Calculated properties

With AM05, we obtain for MgAlInS4 [P222] (remark: doubtful: it includes the strain energy of another functional's geometry) an energy of mixing from MgIn2S4 and MgAl2S4 in the P-42m structure of -4.456 meV/atom.